ZrAu2Al in Fm-3m, Ti substituting for Zr, 1 in 8 | r2SCAN | lattice constant a 6.586 Å | mean distance from the doped site to its 8 nearest neighbours 2.730 Å | change in volume per atom -1.096 %
Ca₃V₂O₈ in C2/m, Ta(V) center, 1 in every 8 substituted | r2SCAN | lattice constant a 9.955 Å | lattice constant b 5.544 Å | lattice constant c 6.802 Å | mean distance from the doped site to its 4 nearest neighbours 1.844 Å | change in volume per atom 1.830 %
VOF₂ in P2₁/c, Cl(O) center, 1 in every 8 substituted | r2SCAN | lattice constant a 5.302 Å | lattice constant b 5.141 Å | lattice constant c 7.619 Å | mean distance from the doped site to its nearest neighbour 2.382 Å | change in volume per atom 5.284 %
Cs₂CuAuI₆ in I4/mmm | HSE06 | lattice constant a 8.417 Å | lattice constant c 12.32 Å | density 4.901 g/cm³ | mean distance to the nearest neighbour 2.912 Å | shortest distance between two atoms 2.449 Å